rVV10 run on F2OSe (space group P21/m), at 2 GPa (remark: without LO-TO splitting) finished: highest zone-center phonon = 964 cm-1
DFT (PBEsol) run on O8Si2TaY (space group I-4) finished: formation energy = -3.01 eV/atom
PBEsol0 run on ottemannite (S3Sn2) (space group Pnma), +1% uniaxial strain along [010] finished: theoretical band gap = 1.91 eV [measured: unstrained S3Sn2 (Pnma): band gap 1.1 eV]
DFT (PBEsol) run on Zr2Ta2SiGe (space group Imma), +1% biaxial strain in the (001) plane finished: theoretical band gap = 0.00 eV